Simulation summary

Within DFT (PBE), BaSrTi2O6 (barium strontium titanium oxide) (space group Amm2) is found to have a lattice constant a of 3.958 Å, a lattice constant b of 7.919 Å, a lattice constant c of 8.254 Å, a density of 5.349 g/cm³, a mean distance to the nearest neighbour of 2.074 Å and a mean distance from Ti to its 5 nearest neighbours of 1.957 Å.

A (11-20)-oriented surface of LiGaGe (lithium gallium germanide) (space group P6_3mc) (slab thickness = 4.2 Å) was studied in DFT (PBEsol), where its mean distance to the nearest neighbour equals 2.535 Å, its distance between the film's outermost nuclei equals 2.524 Å and its shortest distance between two atoms equals 2.474 Å.

A neutral O vacancy in rutile SnO2 (space group P42/mnm) (24-atom cell) was studied in PBE0@PBE, where its theoretical widest gap near the Fermi level equals 2.475 eV and its theoretical gap between filled and empty levels equals 2.475 eV. When SnO2 (P42/mnm) is measured, the band gap is 3.5 eV (n-type electrode).

Within DFT (PBEsol), ZrTiO4 (space group Pc) is found to have a lattice constant a of 4.948 Å, a lattice constant b of 4.953 Å, a lattice constant c of 5.340 Å, a density of 5.186 g/cm³, a mean distance to the nearest neighbour of 1.910 Å and a β of the conventional cell of 96.42 °. Measurements on ZrTiO4 (orthorhombic, Pbcn) find a density of 5.15 g/cm³ (theoretical density from unit cell).

Within BLYP, Cu2AuAgLa4Se8 (space group P2) (remark: doubtful: it includes the strain energy of another functional's geometry) is found to have an energy of mixing from La2AuCuSe4 and La2AgCuSe4 in the Pma2 structure of 0.550 meV/atom.

wurtzite GaN(10-10) surface (slab thickness = 11.0 Å) was studied in PBE+D4 (remark: doubtful: it includes the strain energy of another functional's geometry), where its surface energy equals 2.1 J/m².

Within DFT (PBE), the (010) surface of YAlGe (space group Cmcm) (20.6 Å film) is found to have a work function of 2.5 eV.

Within DFT (PBEsol), ordered Ge0.75Sn0.25(010) surface (space group P2_1/m) (6.2 Å thick hydrogen-passivated film) is found to have an ionization potential of 5.0 eV.

A (110)-oriented surface of SrCaOsH6 (strontium calcium osmium hydride) (space group F-43m) (slab thickness = 10.4 Å) was studied in r2SCAN meta-GGA, where its electron affinity equals 1.7 eV.

Within PBEsol+D3, a neutral vacant Si site in bridgmanite (MgSiO3) (40-atom supercell, elemental reference states) (remark: doubtful: it includes the strain energy of another functional's geometry) is found to have a formation energy of 14.3 eV.

Within AM05, a (001)-oriented surface of Cr2TiS4 (chromium titanium sulfide) (space group C2/m) (slab thickness = 5.3 Å) is found to have a net magnetic moment of 0.5 μB per atom.

Within PBE0, P substituting for C (next to 1 Si) in HfSiC2 (space group P3m1) (1 of 16 replaced) is found to have a theoretical gap between filled and empty levels of 1.034 eV, a net spin moment of the cell of 1 μB and a largest spin moment on one atom of 0.135 μB.